Computed values

Calculations on a single Y adatom on Al(100) with GGA-PBEsol (remark: the same calculation in r2SCAN+rVV10 missed its lab check on metal adatoms) yield an adsorption energy relative to the free atom (negative = bound) of -4.263 eV.

With RPBE, we obtain for Au/RuO2(110) (single adatom, bare surface) (remark: the same calculation in r2SCAN+rVV10 missed its lab check on metal adatoms; the slab's magnetism may be an artefact) an adsorption energy relative to the free atom (negative = bound) of -1.146 eV.

With r2SCAN+rVV10, we obtain for a single Cu adatom on Ta(110) with Cr in a quarter of its top layer (remark: this method missed its lab check on metal adatoms; the added element's arrangement is assumed) an adsorption energy relative to the free atom (negative = bound) of -4.012 eV.

Calculations on Ge/InAs(110) (single adatom, bare surface) with HSE06+D3(BJ)//r2SCAN+rVV10 (remark: not checked against measurements) yield an adsorption energy relative to the free atom (negative = bound) of -2.584 eV.